r2SCAN shifted to the HSE06 gap predicts that monoclinic Na2PdCl6 (sodium hexachloropalladate(IV)) (P21/c) has a lowest photon energy with direct absorption coefficient α_dir ≥ 1 μm⁻¹ of 2.84 eV, a theoretical excess of the optical onset over the energy gap of 0.12 eV, a lowest photon energy with direct absorption coefficient α_dir ≥ 10 μm⁻¹ of 2.96 eV, a direct-transition absorption coefficient α(589 nm) of 0.00 per μm and an ideal PCE at 0.5 μm absorber thickness (direct transitions only) of 6.4 %.

r2SCAN shifted to the HSE06 gap gives orthorhombic InF3 (indium fluoride) (Pnma) a lowest photon energy with direct absorption coefficient α_dir ≥ 1 μm⁻¹ of 6.79 eV, a theoretical excess of the optical onset over the energy gap of 0.37 eV, a lowest photon energy with direct absorption coefficient α_dir ≥ 10 μm⁻¹ of 7.22 eV, a direct-transition absorption coefficient α(589 nm) of 0.00 per μm and an ideal PCE at 0.5 μm absorber thickness (direct transitions only) of 0.0 %.